Simulation summary

Formula, Space group, Case, Method, Calculated bandgap [eV]
W2SiGe, P2/m, on the lattice of Ti2SiGe, HSE06, 0.00
monoclinic NaAlS2, "C2/c, no. 15", in the InAlS2 lattice, r²SCAN, 3.36
Hf2Nb2VN5, P3m1, -, HISS, 0.00
tetragonal In2SeI4, "I4/mmm, no. 139", -, HSE06, 1.54